Calculated properties

ωB97X-D3(BJ) predicts that gaseous THF⁺ (doublet, cation of: tetrahydrofuran) has a shortest C-H bond length of 1.098 Å, a longest C-H bond length of 1.119 Å, a shortest C-C bond length of 1.520 Å, a longest C-C bond length of 1.536 Å and a C-O bond length of 1.425 Å.
r²SCAN + transition-state theory with r²SCAN vibrations predicts that the point defect V_Si in HfSi (hafnium silicide) (space group Pnma, #62) (remark: this method missed its lab check on diffusion in compounds) has a log10 of the defect's own diffusion coefficient in cm²/s at 300 °C (along c) of -32.3.
ωB97M-V//ωB97X-D3(BJ) predicts that gaseous SeHPh (name: hydrido(phenyl)selenium) (remark: not checked against measurements) has a vertical ionization energy of 8.19 eV and an adiabatic ionization energy of 8.10 eV.
HSE06 predicts that the point defect Ruᵢ in c-Si (charge -1, spin 1/2, about D2d symmetry, nucleus: Si with 4 Si at 2.35 to 2.36 Å, 4.51 Å from the atom with the most spin, mean of 8 alike) has a net spin on the atom (in its Voronoi cell) of 0.009 electrons, a net s spin on the atom (in its PAW sphere) of 0.002 electrons and a net p spin on the atom (in its PAW sphere) of 0.004 electrons.